DFT results

formula & space group & method & result \\
\hline
LaCdAsO & P4/nmm & HSE06 hybrid DFT & calculated band gap 1.83 eV \\
Au$_3$Si & P6$_3$/mmc & HSE06 hybrid DFT & density of states within about 0.2 eV of the Fermi level 0.286 states/eV per atom \\